Calculated properties

Crystal	Space group	Theory	Result	observed
ZrSi2 (zirconium disilicide)	No. 63	r2SCAN	modulus of rigidity (G) 101 GPa; Young modulus 240 GPa	Young's modulus = 234.8 GPa (orthorhombic)
Cu2ZnGeSe2S2	Pmn21	HSE06+D3	magnetization M 0.00 μB/atom	-